First-principles data

N on Se's site next to a vacancy of Se in 2H-WSe2 (space group P63/mmc) (2H polytype, at the measured lattice, charge -1) was studied in r2SCAN (remark: such values missed their lab check, which had only other elements; the ground state's spin is unsure), where its initial-state Se 3d core-level binding energy shift relative to the pristine crystal for an atom 4.9 Å from the defect center equals -0.37 eV and its initial-state Se 3d core-level binding energy shift relative to the pristine crystal for an atom 5.3 Å from the defect center equals -0.37 eV.